We ran HSE06@PBE on Te₆O₁₁Br₂ [Cmcm] (+4.5% shear strain between [001] and [010]) and found that its theoretical minimum vertical band gap is 3.635 eV.